low-cristobalite SiO<sub>2</sub>(101) carrying 4.9 single silanol (≡Si–OH) sites per nm², etch step (*CH2)2(*O)SiF + H(g) → (*CH2)2SiF• + *OH (H• breaking the Si-O back bond, from the O side; CH2 in place of two of the site's O neighbours), 1.63 nm² cell | transition-state theory on HSE06-D3(BJ)//r²SCAN+rVV10 with a CCSD(T) cluster correction (remark: this method missed its lab check on barriers; a lower path may exist; semilocal DFT tends to lower or remove radicals' barriers) | log₁₀ of the barrier-crossing rate (s⁻¹ per free site) from the gas phase at 25 °C and 1 Torr -31.2 | log₁₀ of the barrier-crossing rate (s⁻¹ per free site) from the gas phase at 250 °C and 1 Torr -15.6 | log₁₀ of the barrier-crossing rate (s⁻¹ per free site) from the gas phase at 600 °C and 1 Torr -7.2